Calculated properties

Task: estimate the r2SCAN+rVV10 result for Mo_4 cluster on the clean NiAl(110) surface (lowest-energy 2D structure, lying flat).
Answer: shortest Mo-Mo bond length in the cluster 2.34 Å, distance to the nearest surface Ni atom 2.42 Å, cluster net charge from Bader analysis -0.77 e, Σm_Hirshfeld over the cluster atoms (spin only) 0.0 Bohr magnetons and binding energy of the cluster to the surface, relative to the free cluster in the same frozen geometry (positive if bound) 9.93 eV

Q: What does LAK give for tetragonal Sr2Cu6P5 (I4/mmm, No. 139) (crystal structure from r2SCAN)?
A: The G/A (ballistic) across (001) is 0.180 ×10¹⁵ S/m², the G/A (ballistic) across (100) is 0.241 ×10¹⁵ S/m², the G/A (ballistic) across (110) is 0.231 ×10¹⁵ S/m², the G/A (ballistic) across (101) is 0.241 ×10¹⁵ S/m² and the G/A (ballistic) across (111) is 0.231 ×10¹⁵ S/m².

Q: What does optB86b-vdW on r2SCAN geometries give for the point defect Co_N in tetragonal dititanium nitride (P4_2/mnm, No. 136) (rich conditions defined by equilibrium with the elemental solids or by vacancy formation energies falling to zero, other intermetallic or compound phases disregarded) (remark: not checked against measurements)?
A: The solution energy of Co under Ti-rich conditions, relative to bulk Co is 1.75 eV and the solution energy of Co under N-rich conditions, relative to bulk Co is 6.10 eV.

Task: estimate the PBE0-D3(BJ) result for the gas-phase reaction Si(NMe2)4 + H2O → Si(NMe2)3(OH) + HNMe2 (remark: not checked against measurements; the barrier from the reactants' complex may be much higher).
Answer: enthalpy of activation, ΔH‡, at T = 298 K for a single step, with separated reactants as the zero of enthalpy 96.3 kJ mol⁻¹ and entropic term ΔS‡ of the one-step barrier at 298 K and 1 bar, measured from separated reactants -163 J/(mol K)

Task: estimate the ωB97M-V//ωB97X-D3(BJ) result for the gas-phase dissociative ionization e⁻ + RuCpEt → RuEt⁺ (rearranged) + Cp + 2 e⁻ (remark: not checked against measurements).
Answer: reaction threshold energy from thermochemistry at 0 K 10.75 eV

Q: What does optB88-vdW//rev-vdW-DF2 give for the reaction AlH2(Cp)* → AlH(Cp)* + H* on Al-terminated Al3Ti(110) (remark: this method puts whole depositions too far uphill)?
A: The reaction energy with each species adsorbed separately is 0.17 eV.

Task: estimate the transition-state theory on rev-vdW-DF2//r2SCAN+rVV10 result for the reaction OH* + BuSH → SBu* + H2O (BuSH = butanethiol) on methylated a-SiO2 (SiOCH model) with 2.8 Si-CH3 and 1.4 OH per nm² (A = 1.45 nm², P = 10 Pa) (remark: this method missed its lab check on sticking probabilities; one patch of a glass that a learned potential made; the slab may have a lower form; with estimated vibrations).
Answer: log10(r_net / s⁻¹) per site at 150 °C, competing reactions neglected -12.6, log10(r_net / s⁻¹) per site at 250 °C, competing reactions neglected -10.5, log10(r_net / s⁻¹) per site at 350 °C, competing reactions neglected -9.0 and log10(r_net / s⁻¹) per site at 450 °C, competing reactions neglected -7.9

Q: What does rev-vdW-DF2 give for NH3* on C6H6-precovered Mo(110), 1.7 C6H6 nm⁻² (periodic surface cell of 1.75 square nanometres) (remark: this method missed its lab check on clean surfaces; the clean surface's cell may differ in width)?
A: The change in adsorption energy relative to the clean surface (positive = weaker binding) is 0.26 eV.

Task: estimate the RPBE + dilute-defect thermodynamics with r2SCAN vibrations result for Ru on Al's site in RuAl (Pm-3m) (remark: not checked against measurements; uses lower magnetic states in which it wasn't relaxed).
Answer: log10 c_eq (per lattice site) at 400 °C, stoichiometric composition -7.4, lg c_d at thermal equilibrium, 400 °C, +0.2 at.% Al off stoichiometry, c_d per lattice site -12.0 and lg c_d at thermal equilibrium, 400 °C, +0.2 at.% Ru off stoichiometry, c_d per lattice site -2.7

Q: What does r2SCAN+rVV10//rev-vdW-DF2 give for H elimination from cyclo[CH2CH2CH2CHCH]* to give cyclo[CH2CH2CHCHCH]* + H* on the Si-terminated (011) face of IrSi (b < a < c) (remark: the same calculation in rev-vdW-DF2 missed its lab check)?
A: The E_TS − E_IS, with the adsorbed reactant as initial state is 0.74 eV and the TS energy vs. gas-phase reactant is -0.71 eV.

Q: What does DFT-r2SCAN give for an extra Cu atom in silicon-rich hydrogenated amorphous silicon nitride (SiN:H) with 13% H (charge 0, mean over cells) (remark: the glass is a bond-switching model; the guest binds to a flaw of the glass in some cells)?
A: The total spin moment at the initial state (IS) of the hop is 1 Bohr magnetons, the nearest-neighbour distance of Cu in the initial state of migration is 2.08 Å and the strain energy of the glass in the initial state of migration is 2.40 eV.

Task: estimate the DFT-r2SCAN result for an O atom (bonded to 1 In, 1 Ga and 2 Zn; 2.67 Å from the defect) at an O vacancy (charge +2; the missing O was bonded to 2 In and 1 Ga; nearest metals In at 2.2 Å, Ga at 2.7 Å, Zn at 2.7 Å, In at 2.7 Å and Zn at 3.0 Å) in amorphous In-Ga-Zn oxide (In:Ga:Zn = 2:1:1) (remark: not checked against measurements; a learned potential made the glass; without the cell's charged background, about 0.2 eV higher per unit of positive charge; with the core hole its sign may differ).
Answer: O 1s XPS binding energy shift (initial-state approximation) referenced to the mean of all O sites in the defect-free film 1.03 eV and ΔE_B(O 1s, initial state) with respect to the same site in the defect-free cell 0.47 eV

Q: What does PBEsol on r2SCAN geometries give for an Ru atom dissolved interstitially in amorphous Ta2O5 (q = +4 e, Fermi level in mid-gap, arithmetic mean over the global-minimum sites of the cells) (remark: not checked against measurements; a learned potential made the glass)?
A: The solution energy relative to bulk Ru is 1.88 eV and the dissolution energy with respect to a free Ru atom is -5.88 eV.

Task: estimate the G0W0@PBEsol on r2SCAN+rVV10 geometries result for TiO2 (structure type: anatase) (biaxially strained (001) film, ε = -0.5%, space group I41/amd) (remark: not checked against measurements).
Answer: calculated electronic band gap 3.96 eV

Q: What does B3LYP-D4/C-PCM give for the first intermediate in the aqueous cleavage of the Si-N bond of Si(NH2)(OH)2-N(SiH3)2 (a cluster model of silicon nitride) by water (3 further explicit waters, in pure water, associative path; at this point: adduct)?
A: The length of the Si–N bond to the leaving group is 1.766 Å.

Q: What does transition-state theory on HSE06-D3(BJ)//r2SCAN+rVV10 give for the reaction Te (adatom) + Si (top layer) → Te (top layer) + Si (adatom) (an adatom's exchange into the top layer) on clean Si(001)-2×1, strained by −3.0% in its plane (2.22 nm² cell) (remark: not checked against measurements)?
A: The log10 of the rate constant in s⁻¹ at 400 °C is -0.3, the log10 of the rate constant in s⁻¹ at 600 °C is 2.8, the log10 of the rate constant in s⁻¹ at 800 °C is 4.7 and the log10 of the rate constant in s⁻¹ at 1000 °C is 6.0.